First-principles data

| formula | case | functional | remark | initial-state O 1s binding-energy shift (relative to its element's mean in the defect-free film) [eV] | initial-state O 1s binding-energy shift (relative to the same atom without the defect) [eV] |
|---|---|---|---|---|---|
| amorphous InGaZnO4 (cooled at 3 K/ps) | O atom (bonded to 2 Ga and 2 Zn; 2.41 Å from the defect) at interstitial H (charge -1; as H on metal; nearest metals Ga at 1.6 Å, Zn at 2.0 Å, Zn at 2.4 Å, Ga at 3.1 Å and Zn at 3.1 Å) | r2SCAN meta-GGA | not checked against measurements; a learned potential made the glass; usually not the lowest form at this charge; without the cell's charged background, about 0.2 eV higher per unit of positive charge; with the core hole its sign may differ | 0.72 | 0.00 |